DFT results

near-interface oxygen vacancy at SiO₂/4H-SiC(11̄00), 0.4 Å from interface 1 in a-SiO₂, coordinated by 2 Si | HSE06 (remark: one site in one model; shallow levels aren't counted; its rebonding leaves an atom further out short of a bond; involves a charge that breaks a bond of the interface's own) | equilibrium defect charge at E_F − E_V = 0, referenced to the 4H-SiC valence band: 2 e | q at E_F = E_CBM (4H-SiC): -1 e